First-principles data

Within HSE, CrPaAsO6 (P-31c) is found to have a computed band gap E_g of 0.00 eV.
Within r²SCAN, Ti2Ir3In2 (R-3m) is found to have a maximum ρλ over the transport axes of 21.3 ×10⁻¹⁶ Ω m².
Within r²SCAN, TiNb2Zn (P4mm) is found to have a shear modulus of 48.1 GPa, an elastic modulus (E) of 129 GPa, a Poisson coefficient of 0.34, a crystal density of 7.41 g/cc, a bulk modulus of elasticity of 133 GPa and an elastic anisotropy (universal index) of 0.28.
Ac2CuRuO6 (I4/m) was studied in r²SCAN+U, where its ħω_p equals 0.23 eV, its r.m.s. Fermi speed equals 0.96 ×10⁵ m/s, its ρ_0 × λ equals 960 ×10⁻¹⁶ Ω m², its minimum plasma frequency equals 0.14 eV, its highest plasma frequency ω_p in any direction equals 0.27 eV and its electrical resistivity times electron mean free path (ρ·λ) for transport along the best axis equals 753 ×10⁻¹⁶ Ω m².
Bi2MgTe4 (R-3m) was studied in r²SCAN+rVV10, where its electron DOS effective mass equals 0.60 mₑ, its conduction band effective density of states N_c at 300 K equals 1.2e+19 per cm³, its energy distance from the lowest conduction band to the next equals 0.36 eV, its hole effective mass m_p* equals 0.48 mₑ, its m*_DOS,h equals 0.43 mₑ and its N_v at 300 K equals 7.2e+18 per cm³.
Within r²SCAN, Co5Si (Cmmm) is found to have a shear modulus of 105 GPa, an elastic modulus (E) of 270 GPa, a Poisson coefficient of 0.29, a crystal density of 8.23 g/cc, a bulk modulus of elasticity of 210 GPa and an elastic anisotropy (universal index) of 1.3.
Bi3(Se2O5)(SeO3)3F (P21) was studied in r²SCAN shifted to the HSE06 gap with spin–orbit coupling, where its refractive index at 589 nm in a direction 30° from the a axis equals 2.05, its refractive index along the b axis at 589 nm equals 2.07 and its principal refractive index at 589 nm (axis inclined 37° to c) equals 2.09.
Sr2Pt3In4 (P-62m) was studied in r²SCAN, where its N(E_F) equals 0.42 per eV per atom.
Within r²SCAN, Y2MgCoC (P4/mmm) is found to have a shear modulus of 54.3 GPa, an elastic modulus (E) of 134 GPa, a Poisson coefficient of 0.24, a crystal density of 4.75 g/cc, a bulk modulus of elasticity of 84.1 GPa and an elastic anisotropy (universal index) of 1.4.
Within r²SCAN, Cu2CdSiSeS3 (Cm) is found to have a 3d-projected electron count per Cu site in the occupied bands of 9.8, an occupied Cu 3d band centre relative to the VBM of -1.65 eV, a 4d-projected electron count per Cd site in the occupied bands of 10, an occupied Cd 4d band centre relative to the VBM of -8.98 eV, a 3p-projected electron count per Si site in the occupied bands of 2.2 and a 4p-projected electron count per Se site in the occupied bands of 4.8.
PtSe4 (P21/c) was studied in r²SCAN+rVV10, where its maximum ρλ over the transport axes equals 82.3 ×10⁻¹⁶ Ω m².
Within r²SCAN shifted to the HSE06 gap, CdZnF4 (I41/a) is found to have a refractive index extrapolated to infinite wavelength of 1.55, a clamped-ion dielectric permittivity ε(∞) of 2.39, a RI at 589 nm of 1.56, a Δn (long-wavelength limit) of 0.005, a birefringence Δn at 589 nm of 0.005 and an Abbe's number of 73.